Computed values

formula	symmetry	case	functional	net spin moment of the cell [μB]	largest spin moment on one atom [μB]
MgV2ZrO6	R3, rhombohedral	Sn on the vanadium site (site 1 of 2), 1 out of 8	r²SCAN+D3(BJ)-ATM	15	1.910